DFT results

TaNi6Ge3Si3 (P-6m2)
functional: PET-OMat-S (machine-learned potential)
shear modulus (Hill average): 74.44 GPa
Young's modulus (Hill average): 194.0 GPa
elastic constant C11: 233.3 GPa
elastic constant C12: 117.2 GPa
elastic constant C13: 111.4 GPa
elastic constant C33: 351.3 GPa

InGaSb2 (Ima2)
functional: PET-MAD-S 1.6 (machine-learned potential)
shear modulus (Hill average): 23.81 GPa
Young's modulus (Hill average): 60.53 GPa
highest zone-centre vibration of the computed cell: 203.2 cm⁻¹
energy relative to the P-4m2 order: 2.295 meV/atom
Poisson's ratio (Hill average): 0.271
Vickers hardness (empirical estimate): 3.596 GPa

CuF<sub>2</sub>Na (P4/mmm, No. 123)
functional: PET-MAD-S 1.6 (machine-learned potential)
shear modulus (Hill average): 16.81 GPa
Young's modulus (Hill average): 46.86 GPa
elastic constant C11: 84.61 GPa
elastic constant C12: 74.15 GPa
elastic constant C13: 55.51 GPa
elastic constant C33: 127.5 GPa

Co<sub>2</sub>Fe<sub>5</sub>PdPt<sub>2</sub> (P4/mmm, No. 123)
functional: PET-OMat-S (machine-learned potential)
shear modulus (Hill average): 78.25 GPa
Young's modulus (Hill average): 205.1 GPa
elastic constant C11: 276.2 GPa
elastic constant C12: 103.5 GPa
elastic constant C13: 152.6 GPa
elastic constant C33: 254.8 GPa

HfO<sub>6</sub>PbSr<sub>2</sub> (C2/m, No. 12)
functional: MACE-MPA-0 (machine-learned potential)
shear modulus (Hill average): 66.50 GPa
Young's modulus (Hill average): 172.6 GPa
Poisson's ratio (Hill average): 0.298
longitudinal speed of sound in a polycrystal: 5.549 km/s
transverse speed of sound in a polycrystal: 2.977 km/s
elastic Debye temperature: 405.5 K

AlCu<sub>2</sub>GaO<sub>4</sub> (P-3m1, No. 164)
functional: r2SCAN
shear modulus (Hill average): 76.28 GPa
Young's modulus (Hill average): 200.7 GPa
elastic constant C11: 286.0 GPa
elastic constant C12: 88.26 GPa
elastic constant C13: 100.4 GPa

HfO<sub>6</sub>Sr<sub>2</sub>Zr (P4/mmm, No. 123)
functional: PBE
shear modulus (Hill average): 92.97 GPa
Young's modulus (Hill average): 232.7 GPa
elastic constant C11: 321.8 GPa
elastic constant C12: 72.94 GPa
elastic constant C13: 72.97 GPa

half-Heusler yttrium platinum bismuthide
functional: revPBE
shear modulus (Hill average): 39.47 GPa
Young's modulus (Hill average): 102.2 GPa
elastic constant C11: 135.0 GPa
elastic constant C12: 57.17 GPa
elastic constant C44: 39.86 GPa
Poisson's ratio (Hill average): 0.295

Co<sub>2</sub>MnNi (Pmma, No. 51)
functional: MEAM (force field)
shear modulus (Hill average): 74.21 GPa
Young's modulus (Hill average): 197.0 GPa

Hg<sub>3</sub>STe<sub>5</sub>Zn<sub>3</sub> (P3m1, No. 156)
functional: MACE-MPA-0+D3(BJ) (machine-learned potential)
shear modulus (Hill average): 12.85 GPa
Young's modulus (Hill average): 35.24 GPa
elastic constant C11: 61.15 GPa
elastic constant C12: 42.21 GPa
elastic constant C13: 29.98 GPa
elastic constant C33: 84.06 GPa

CSi3 (Fmm2)
functional: GFN1-xTB (tight binding)
shear modulus (Hill average): 55.54 GPa
Young's modulus (Hill average): 144.8 GPa

AlGaSc<sub>2</sub> (Cmmm, No. 65)
functional: MACE-MPA-0 (machine-learned potential)
shear modulus (Hill average): 44.65 GPa
Young's modulus (Hill average): 111.9 GPa
Poisson's ratio (Hill average): 0.253
longitudinal speed of sound in a polycrystal: 5.779 km/s
transverse speed of sound in a polycrystal: 3.322 km/s
elastic Debye temperature: 410.6 K